Computed values

transition-state theory on optB88-vdW//r²SCAN+rVV10 gives pinacolborane adsorbed on a-SiO₂ with an OH site density of 4.1 sites/nm² (A = 1.45 nm² per cell) (remark: not checked against measurements; one patch of a glass that a learned potential made; the slab has a lower form) an activation energy for molecular desorption from the Arrhenius equation at 250 °C of 1.11 eV, a base-10 logarithm of the rate constant for desorption of the intact molecule in s⁻¹ at 150 °C of 4.1, a base-10 logarithm of the rate constant for desorption of the intact molecule in s⁻¹ at 250 °C of 6.7, a base-10 logarithm of the rate constant for desorption of the intact molecule in s⁻¹ at 350 °C of 8.3 and a base-10 logarithm of the rate constant for desorption of the intact molecule in s⁻¹ at 450 °C of 9.6. transition-state theory on r²SCAN+rVV10 gives (cyclopentadienyl)indium adsorbed on a-Al₂O₃ with an OH site density of 7.2 sites/nm² (A = 1.11 nm² per cell) (remark: not checked against measurements; one patch of a glass that a learned potential made; the adsorbed molecule has a nearly broken bond; the slab has a lower form) an activation energy for molecular desorption from the Arrhenius equation at 250 °C of 0.87 eV, a log10(A_des / s⁻¹) for molecular desorption at 250 °C of 16.7, a base-10 logarithm of the rate constant for desorption of the intact molecule in s⁻¹ at 150 °C of 6.3, a base-10 logarithm of the rate constant for desorption of the intact molecule in s⁻¹ at 250 °C of 8.3, a base-10 logarithm of the rate constant for desorption of the intact molecule in s⁻¹ at 350 °C of 9.7 and a base-10 logarithm of the rate constant for desorption of the intact molecule in s⁻¹ at 450 °C of 10.6.